Calculated properties

LiTlCl4 in C2/m by r²SCAN+rVV10 -> electron effective mass along the b axis 0.48 m₀, electron effective mass at 12° from the c axis 0.49 m₀, electron eff. mass (12° off the (100) normal) 0.80 m₀
La2Al2GeS8 in Cmc21 by r²SCAN -> me* along c 0.64 m₀, electron effective mass along the a axis 1.2 m₀, electron effective mass along the b axis 3.3 m₀
CsV2O4(IO3)3 in Ima2 by r²SCAN -> electron effective mass along the a axis 4.7 m₀, electron effective mass along the b axis 8.0 m₀, me* along c 14 m₀
Pu(SeO3)2 in P21/c by r²SCAN -> me* (4° from [100]) 12 m₀, electron effective mass along the b axis 40 m₀
La4As2S9 in Pbcn by r²SCAN+rVV10 -> electron effective mass along the b axis 1.5 m₀, me* along c 2.8 m₀, electron effective mass along the a axis 12 m₀
KNa2Ag2Br5 in C2/m by r²SCAN+rVV10 -> electron effective mass along the b axis 0.30 m₀, electron effective mass at 9° from the c axis 0.32 m₀, electron eff. mass (9° off the (100) normal) 0.34 m₀
RbK2InI4 in P2/m by r²SCAN+rVV10 -> electron effective mass along the b axis 0.35 m₀, electron effective mass at 5° from the normal to the ab plane 0.64 m₀, me* (5° from [100]) 1.7 m₀
C16H10 in P21/c by r²SCAN+rVV10 -> electron eff. mass (30° off the (100) normal) 0.63 m₀, electron effective mass along the b axis 2.7 m₀, electron effective mass at 8° from [10−1] 6.6 m₀
LiTl2TiBr6 in C2/m by r²SCAN+U+rVV10 -> me* along c 1.9 m₀, electron effective mass perpendicular to the bc plane 8.4 m₀
MnGaAlSe4 in I-4 by r²SCAN+rVV10 -> conduction-band effective mass parallel to the ab plane 0.97 m₀, me* along c 1.3 m₀
Cs6AgCl5 in C2/m by r²SCAN+rVV10 -> conduction-band effective mass along the [101] axis 1.3 m₀, electron effective mass along the b axis 1.3 m₀, conduction-band effective mass along the [10−1] axis 1.7 m₀
NaPO2F2 in P-1 by r²SCAN -> electron effective mass at 20° from [110] 0.57 m₀, electron effective mass at 11° from the normal to the ab plane 0.60 m₀, electron effective mass at 15° from [1−10] 0.62 m₀
BaNiPdO4 in Imma by r²SCAN+U -> electron effective mass along the b axis 2.6 m₀, me* along c 2.7 m₀, electron effective mass along the a axis 5.5 m₀
C4H10AuO2PSe2 in Iba2 by r²SCAN+rVV10 -> me* along c 2.5 m₀, electron effective mass along the a axis 5.5 m₀
CuCdCr4O8 in I-4m2 by r²SCAN+U -> conduction-band effective mass parallel to the ab plane 23 m₀, me* along c 21 m₀
NaCa2MoF8 in Cmmm by r²SCAN+U -> electron effective mass along the a axis 0.64 m₀, me* along c 0.69 m₀, electron effective mass along the b axis 0.70 m₀